Simulation summary

trigonal AcAlO6Te (P-31c) was studied in r²SCAN, where its nearest-neighbour Al–O distance equals 1.92 angstrom, its nearest-neighbour Te–O distance equals 1.93 angstrom and its nearest-neighbour Ac–O distance equals 2.54 angstrom.
Within r2SCAN+U+rVV10, orthorhombic ordered CoBr1.5Cl0.5 (Pmm2) is found to have a nearest-neighbour Co–Cl distance of 2.29 angstrom and a nearest-neighbour Co–Br distance of 2.41 angstrom.
Within r²SCAN, monoclinic Al11LaRh (C2/m) is found to have a first-neighbor distance r(Al–Al) of 2.59 angstrom, a nearest-neighbour Rh–Al distance of 2.59 angstrom and a nearest-neighbour La–Al distance of 3.30 angstrom.
CrRhZnGa (F-43m) was studied in r²SCAN, where its nearest-neighbour Cr–Zn distance equals 2.61 angstrom, its nearest-neighbour Rh–Ga distance equals 2.61 angstrom and its nearest-neighbour Rh–Zn distance equals 2.61 angstrom.
hexagonal magnesium telluride (P6_3/mmc) was studied in r2SCAN+rVV10, where its nearest-neighbour Mg–Te distance equals 2.96 angstrom.
orthorhombic AtSSb (Pnma) was studied in r2SCAN+rVV10, where its nearest-neighbour Sb–S distance equals 2.47 angstrom and its nearest-neighbour Sb–At distance equals 3.18 angstrom.
monoclinic F5O5Te2Ti2 (P2_1/m) was studied in r2SCAN+U+rVV10, where its nearest-neighbour Ti–F distance equals 1.81 angstrom and its nearest-neighbour Te–O distance equals 1.87 angstrom.
Within r²SCAN, Mg8Pd2In (C2/m) is found to have a nearest-neighbour Mg–Pd distance of 2.67 angstrom and a nearest-neighbour Mg–In distance of 2.94 angstrom.
Within r²SCAN, monoclinic Au2InSr8 (C2/m) is found to have a nearest-neighbour Sr–Au distance of 3.24 angstrom and a nearest-neighbour Sr–In distance of 3.54 angstrom.
Within r²SCAN, tetragonal K2O4PtRa (I-4m2) is found to have a nearest-neighbour Pt–O distance of 1.93 angstrom, a nearest-neighbour K–O distance of 2.56 angstrom and a nearest-neighbour Ra–O distance of 2.90 angstrom.
Within r²SCAN, tetragonal GaSiTa4 (I422) is found to have a nearest-neighbour Ga–Si distance of 2.54 angstrom and a nearest-neighbour Ta–Ga distance of 2.66 angstrom.
Within r2SCAN+rVV10, monoclinic C12H12BrP (C2/m) is found to have a nearest-neighbour C–H distance of 1.08 angstrom, a first-neighbor distance r(C–C) of 1.39 angstrom, a nearest-neighbour H–P distance of 1.41 angstrom and a nearest-neighbour H–Br distance of 2.50 angstrom.